* gas-phase dissociative electron attachment e⁻ + Sn(NHMe)(NEtMe) → Sn(NHMe)⁻ + NEtMe: B2GP-PLYP-D3(BJ)//ωB97X-D3(BJ) (remark: not checked against measurements) thermodynamic energy threshold E_thr at 0 K 2.18 eV
* wz-GaN with a cation-site Lu concentration of 16.7%, (0001) film, +1% biaxial strain, one Ga₄₀Lu₈N₄₈ SQS, single-domain: r2SCAN+rVV10 (remark: not checked against measurements) C11 291 GPa, C12 126 GPa, C13 111 GPa, C33 277 GPa, C44 84 GPa
* metathesis reaction Rh(CH₂CHCH₂)(CO)₂ + Al(CH₃)₃ → Rh(CH₃)(CO)₂ + Al(CH₂CHCH₂)(CH₃)₂ in the gas phase: transition-state theory with Eckart tunneling on ωB97M-V//ωB97X-D3(BJ) (remark: not checked against measurements; in ωB97M-V at 300 °C it's limited by the products' separation, so only an upper bound) log10 k_HPL at 100 °C (k in cm³/molecule/s) -29.5, log10 k_HPL at 200 °C (k in cm³/molecule/s) -24.9, log10 k_HPL at 300 °C (k in cm³/molecule/s) -21.8, log10 k_HPL at 400 °C (k in cm³/molecule/s) -19.7
* V–Ag pair (neutral atoms, isolated), lowest-lying electronic state obtained: scalar-relativistic r2SCAN relative energy E_rel of the second-lowest vs. the lowest electronic configuration found at 0.25 Å 0.48 eV, relative energy E_rel of the second-lowest vs. the lowest electronic configuration found at 0.35 Å 0.41 eV, relative energy E_rel of the second-lowest vs. the lowest electronic configuration found at 0.4 Å 0.35 eV, relative energy E_rel of the second-lowest vs. the lowest electronic configuration found at 0.45 Å 0.10 eV, relative energy E_rel of the second-lowest vs. the lowest electronic configuration found at 0.5 Å 0.29 eV, relative energy E_rel of the second-lowest vs. the lowest electronic configuration found at 0.6 Å 0.01 eV
* monoclinic IGZO (InGaZnO₄) in P2/m, no. 10, technetium substituting for gallium, no cation disorder, net spin moment per supercell 1 μB in charge state +3 and 2 μB in charge state +2: HSE06 + one-dimensional multiphonon theory (remark: other routes probably dominate; such values missed their lab check badly, and real capture can be far faster) direct multiphonon electron capture cross-section at 300 K, charge state +3 1.5e-21 cm², direct multiphonon electron capture cross-section at 150 K, charge state +3 1.3e-22 cm², direct multiphonon electron capture cross-section at 450 K, charge state +3 1.9e-20 cm², nonradiative electron capture coefficient at 300 K, direct multiphonon emission, for a center initially in charge state +3 3.5e-14 cm³/s, apparent activation energy for thermally activated electron capture, from σn(T) near 300 K, capture at charge +3 0.14 eV
* W_In-H complex near the a-HfO₂/a-In₃GaZn₂O₈ interface, depth in a-In₃GaZn₂O₈ = 3.0 Å, relative to interface 1: r2SCAN (remark: one site in one model; not checked against measurements) energy required to remove the H atom to a free neutral atom at fixed defect charge +2 2.15 eV
* gas-phase reaction VCl3(NH2) → VCl3 + NH2: PBE0-D3(BJ) (remark: not checked against measurements) enthalpy of bond dissociation at 298 K 276.1 kJ mol⁻¹, ΔrS(298 K, 1 bar) 151 J/(mol K)
* WO(C₂H₅)F₃ on W(110): rev-vdW-DF2 total net Bader charge summed over the adsorbate atoms -1.76 e, change in work function due to adsorption of one adsorbate per 1.14 nm² -0.15 eV, highest harmonic wavenumber of the adsorbate 2994 1/cm